Computed values

Compound & Case & Method & Remark & Result \\
\hline
Mo(110), with half a layer of O in threefold hollows (2×1) & F atom (in F3Si; bonded to Si; one of 3 alike) of reacted SiF4 (split into F3Si (on O) and F (on Mo)), coverage 0.89 per nm² & PBEsol ΔSCF on r2SCAN+rVV10 geometries & its lab check passed, but had no case like this; other products may be lower & E$_{B}$(F 1s) (E$_{F}$ = 0, calibrated to one experimental line) 687.12 eV \\
Ru(0001), with a full layer of H in fcc hollows & F atom (in CHF; bonded to C) of reacted CF (turned into CHF (with H from the slab, on Ru)), coverage 0.99 per nm² & r2SCAN ΔSCF on r2SCAN+rVV10 geometries & its lab check passed, but had no case like this; other products may be lower & E$_{B}$(F 1s) (E$_{F}$ = 0, calibrated to one experimental line) 684.97 eV \\
fluorinated bixbyite In$_{2}$O$_{3}$(111) slab with 3.4 bridge-site F atoms per nm² of surface & surface F atom (bonded to 2 In; 0.3 Å below the surface's top heavy atom; one of 3 alike) & HSE06 ΔSCF on r2SCAN+rVV10 geometries & its lab check passed, but had no case like this & vacuum-referenced F 1s core-level binding energy calibrated against one experimental peak 690.33 eV \\
amorphous Al2O3 with 7.2 OH per nm² & F atom (in CHF2; bonded to C; one of 2 alike) of reacted CF2 (turned into CH2F2O (with H2O from the slab, with no bond to the surface)), coverage 0.90 per nm² & PBEsol ΔSCF on r2SCAN+rVV10 geometries & its lab check passed, but had no case like this; one small patch, and a learned potential made the glass; the surface is metastable, as it has a lower form; other products may be lower & E$_{B}$(F 1s) (adsorbate-free surface E$_{vac}$ = 0, calibrated to one experimental line) 693.37 eV \\